{"formula": "Ge5Si11", "sg": "Cm", "case": "neutral Ge vacancy (site 4 of 5), 32-atom cell, Ge-rich", "xc": "WC", "remark": "doubtful: it includes the strain energy of another functional's geometry", "formation energy E_f [eV]": 2.65}
{"formula": "triclinic Cd5HgS4Te2", "sg": "No. 1", "case": "Cd_i^0, supercell size: 24 atoms, reference: pure elements", "xc": "hybrid DFT (HSE06)", "remark": "doubtful: it includes the strain energy of another functional's geometry", "formation energy E_f [eV]": 1.37}
{"formula": "triclinic PVS4", "sg": "No. 2", "case": "v_V^0, supercell size: 36 atoms, reference: pure elements", "xc": "SevenNet-l3i5 (machine-learned potential)", "remark": "doubtful: it includes the strain energy of another functional's geometry", "formation energy E_f [eV]": 3.99}
{"formula": "SrPtTeO6", "sg": "P312", "case": "neutral Xe interstitial, 27-atom cell, from the pure elements", "xc": "hybrid DFT (HSE06)", "formation energy E_f [eV]": 6.04}